DFT results

1. Pt2B (P6_3/mmc, no. 194), silver substitutional on platinum, 1 out of 16: r2SCAN electronic density of states near the Fermi level (within about 0.4 eV) 0.427 states/eV per atom
2. C15 Rh2Sm, copper substitutional on rhodium, 25% Cu doping: PBEsol+DMFT largest paramagnetic-state d-shell local moment at long times 0.071 μB, instantaneous d-shell moment (maximum over sites) 1.215 μB
3. SrBaB2F10 (Imm2, no. 44): r2SCAN calculated band gap Eg 7.92 eV
4. CaMn2Bi2 (P21/m), (010) surface, 4.0 Å film: SevenNet-l3i5 (machine-learned potential) (remark: not the ground state) surface energy per unit area 0.50 J/m^2
5. PdN2O6, neutral oxygen vacancy (site 1 of 3) in a sheet, 36-site supercell: HISS calculated widest band gap in the vicinity of the Fermi level 4.844 eV, calculated gap between the highest occupied and lowest unoccupied levels 4.844 eV
6. Pd8Fe2Cr(001) (C2/m, no. 12), film 11.6 angstroms in thickness: PET-OMat-S (machine-learned potential) (remark: not the ground state) surface energy per unit area 1.77 J/m^2
7. AlPt2Mn(110) (P4/mmm, no. 123), film 8.0 angstroms in thickness: r2SCAN (remark: not the ground state) spin polarisation of the electronic states near the Fermi level -10.58 %, largest single-site spin moment (m_max) 4.453 μB
8. AgScSr2Te4 (P2/m, no. 10): HSE06 calculated band gap Eg 0.96 eV